Simulation summary

Task: estimate the ωB97M-V/SMD//B3LYP-D4 result for the intermediate in the aqueous oxidation of the Ge-H bond of GeH(GeH3)(OH)-H (a cluster model of germanium) by H2O2 (3 further explicit waters, etchant at 1 mol/L, multistep oxidation; at this point: adduct).
Answer: WBI of the Ge–H bond to the leaving group 0.92, partial charge on the central Ge from IAO population analysis 0.67 e and partial charge on the leaving hydrogen from intrinsic atomic orbital analysis -0.12 e

Task: estimate the ωB97M-V/SMD//B3LYP-D4 result for the transition state in the aqueous cleavage of the Ge-H bond of Ge(GeH3)(SiH3)2-H (a cluster model of SiGe) by HF2⁻ (3 further explicit waters, etchant at 1 mol/L, direct path with no adduct; at this point: Ge-F forms, Ge-H breaks and H transfer).
Answer: WBI of the Ge–H bond to the leaving group 0.35, partial charge on the central Ge from IAO population analysis 0.24 e, partial charge on the leaving hydrogen from intrinsic atomic orbital analysis -0.26 e and Wiberg index for the partially formed Ge-F bond 0.33

Task: estimate the ωB97M-V/SMD//B3LYP-D4 result for the transition state in the aqueous cleavage of the Ge-H bond of GeH3-H by water (helped by H3PO4) (3 further explicit waters, etchant at 1 mol/L, direct path with no adduct; at this point: Ge-O forms, Ge-H breaks and 2 H transfers).
Answer: WBI of the Ge–H bond to the leaving group 0.32, partial charge on the central Ge from IAO population analysis 0.68 e, partial charge on the leaving hydrogen from intrinsic atomic orbital analysis -0.11 e and Wiberg index for the partially formed Ge-O bond 0.29